Computed values

| compound | system | functional | remark | mass-weighted atomic displacement between the relaxed +1 and 0 charge states [amu^½ Å] | maximum atomic displacement between charge states +1 and 0 [angstrom] |
|---|---|---|---|---|---|
| diamond cubic silicon | point defect O_Si, M_tot = 1 μ_B at q = +1, M_tot = 0 μ_B at q = 0 | DD-r2SCAN | it has rearranged away from the named sites | 4.90 | 0.57 |